Simulation summary

InAl4AsSb4 [R3m] / MS1 / harmonic mean of the directional hole effective masses: 0.179 m_e
CuC4N2H4Cl2 [C2/m], 2D form, N = 2 layers / r2SCAN+D3(BJ) / harmonic mean of the directional hole effective masses: 1.471 m_e / maximum local spin moment: 0.610 μB
ordered GaSe0.5S0.5, 2D form / DFT (LDA) (remark: doubtful) / harmonic mean of the directional hole effective masses: 2.979 m_e
CuAg3Cd2Ge2S4Se4 [C2] / TASK / harmonic mean of the directional hole effective masses: 0.528 m_e
ordered Cs2CaCl2I0.5Br1.5 [Amm2] / hybrid DFT (HSE06) (remark: doubtful) / harmonic mean of the directional hole effective masses: 1.942 m_e
B4As3P [P-43m] / DFT-PBEsol / harmonic mean of the directional hole effective masses: 0.252 m_e / isotropic shear modulus μ (Hill approximation): 136.0 GPa / VRH-averaged elastic modulus E: 312.7 GPa / max. Γ phonon freq. (computed cell): 748.9 cm^-1 / median optical transition energy: 5.611 eV / excess enthalpy over a mechanical mixture of F-43m BP and F-43m BAs: 10.41 meV per atom
CdSnSCl2 [Cmcm], 2D form, N = 2 layers / DFT (r2SCAN) / harmonic mean of the directional hole effective masses: 2.585 m_e
Ca2CdI6 [P-31m], sheet, 1 layer / r2SCAN+rVV10 / harmonic mean of the directional hole effective masses: 0.867 m_e
ZrSnS4 [C2/c], 2D form, N = 2 layers / TM / harmonic mean of the directional hole effective masses: 0.659 m_e
BaSeP2O8 [C2/m] / DFT (r2SCAN) (remark: doubtful) / harmonic mean of the directional hole effective masses: 2.587 m_e
Cs2NaAs [P63/mmc] / DFT (r2SCAN) / harmonic mean of the directional hole effective masses: 2.730 m_e
ordered BiSbS0.5Te2.5 [P2/m], 2D form, N = 2 layers / DFT (LDA) (remark: doubtful) / harmonic mean of the directional hole effective masses: 0.328 m_e
InAl2As3 [Cc] / AM05 / harmonic mean of the directional hole effective masses: 0.179 m_e
ordered Ba1.5Sr0.5NiH4 [Amm2] / DFT (r2SCAN) (remark: doubtful) / harmonic mean of the directional hole effective masses: 1.083 m_e
Na5PO4Te [P4/nmm] / hybrid DFT (HSE06) (remark: doubtful) / harmonic mean of the directional hole effective masses: 1.540 m_e
YGaN2 [P3121] / vdW-DF (remark: doubtful) / harmonic mean of the directional hole effective masses: 1.820 m_e
ordered Mg0.5Zn0.25Hg0.25Te [Pm] / hybrid DFT (HSE06) / harmonic mean of the directional hole effective masses: 0.470 m_e / excess enthalpy over a mechanical mixture of Pmn21 MgHgTe2 and Pmn21 MgZnTe2: 1.962 meV per atom
LaInZnSe3 [P21/m] / mBJ / harmonic mean of the directional hole effective masses: 0.515 m_e
ordered InGa0.5Al0.5Se3 [C2/c] / DFT-PBEsol / harmonic mean of the directional hole effective masses: 1.161 m_e / isotropic shear modulus μ (Hill approximation): 14.49 GPa / VRH-averaged elastic modulus E: 37.13 GPa / Poisson's ratio (Hill): 0.281 / longitudinal wave speed cL in a polycrystal: 3.031 km/s
In4Al5Ga3P6As6 [P1] / DFT-PBEsol / harmonic mean of the directional hole effective masses: 0.220 m_e / excess enthalpy over a mechanical mixture of P1 In2Ga4P3As3 and P1 In2Al4P3As3: 2.691 meV per atom
LaYSc2O6 [Pmn21] / HISS+SOC (remark: doubtful) / harmonic mean of the directional hole effective masses: 1.056 m_e
Ag3InTiSe4 [P-43m] / M06-SX / harmonic mean of the directional hole effective masses: 0.590 m_e
CrS2 [R3m], sheet, 2 layers / rVV10 / harmonic mean of the directional hole effective masses: 2.193 m_e
TeSe2 [C2], 2D form, thickness 1 layer / DFT (LDA) / harmonic mean of the directional hole effective masses: 1.325 m_e
ordered As2Te1.5S1.5 [Cm] / DFT (LDA) / harmonic mean of the directional hole effective masses: 0.809 m_e
Sn2GeBr6 [P-31m] / r2SCAN+rVV10 / harmonic mean of the directional hole effective masses: 0.713 m_e / isotropic shear modulus μ (Hill approximation): 7.62 GPa / VRH-averaged elastic modulus E: 19.94 GPa / elastic stiffness constant C11: 36.20 GPa / elastic stiffness constant C12: 13.96 GPa / elastic stiffness constant C13: 10.55 GPa
Zr8PdPt7Sn2Ge2Si4 [Cm] / DFT-PBEsol / harmonic mean of the directional hole effective masses: 0.475 m_e / excess enthalpy over a mechanical mixture of Pm Zr4Pt4SnGeSi2 and Pm Zr4Pd4SnGeSi2: 1.697 meV per atom
Zn3SSeTe [Imm2] / rSCAN / harmonic mean of the directional hole effective masses: 0.290 m_e
As2O3 [C2], 2D form, N = 2 layers / r2SCAN+D3(BJ) / harmonic mean of the directional hole effective masses: 1.105 m_e
InCuHfSeS2 [P21/m] / DFT (r2SCAN) / harmonic mean of the directional hole effective masses: 0.427 m_e / excess enthalpy over a mechanical mixture of P21/m InCuHfSe3 and P21/m InCuHfS3: 10.93 meV per atom
Al6P5Sb [C2] / DFT (r2SCAN) (remark: doubtful) / harmonic mean of the directional hole effective masses: 0.345 m_e
CuSO4 [P21/m], 2D form, N = 3 layers / r2SCAN+D4 (remark: not the ground state; doubtful) / harmonic mean of the directional hole effective masses: 3.304 m_e